First-principles data

Formula, Symmetry, Case, Functional, Remark, Result
monoclinic zirconium dioxide, -, "(Oᵢ–Oᵢ) defect complex, charge +2, atom: Zr with 8 O at 2.08 to 2.35 Å, 2.2 Å from the defect", r²SCAN ΔSCF, "such values missed their lab check, which had only other elements", Zr 3d XPS chemical shift relative to the defect-free host 0.61 eV; initial-state Zr 3d binding-energy shift with respect to the pristine crystal 0.65 eV; final-state contribution to the Zr 3d core-level shift relative to the perfect crystal -0.04 eV
amorphous Al₂O₃ capped with amorphous ZrO₂, -, Zr atom (bonded to 7 O at 2.01 to 2.72 Å; 3.9 Å from the defect's centre; 1.6 Å into the amorphous ZrO2 from the interface) at interstitial H (charge +1; 1.6 Å into the amorphous Al2O3 from the interface) in a stack, PBEsol ΔSCF on HSE06 geometries, atoms' shifts narrowly missed their lab check; one small model of the interface, "Zr 3d binding energy shift relative to the average inside the defect-free amorphous ZrO₂ 0.40 eV; initial-state component of the Zr 3d binding-energy shift, referenced to the average peak position inside the pristine a-ZrO₂ 0.37 eV; final-state shift ΔE_FS(Zr 3d) vs. the mean line inside a-ZrO₂ without the defect 0.03 eV"
ordered Hf₀.₅Zr₀.₅O₂, Pc, "V(Zr), polar orthorhombic phase, Hf and Zr in alternate (001) planes, charge -4, atom: Zr with 7 O at 1.92 to 2.31 Å, 3.7 Å from the defect", HSE06 ΔSCF on r²SCAN geometries, "such values missed their lab check, which had only other elements", Zr 3d XPS chemical shift relative to the defect-free host -0.88 eV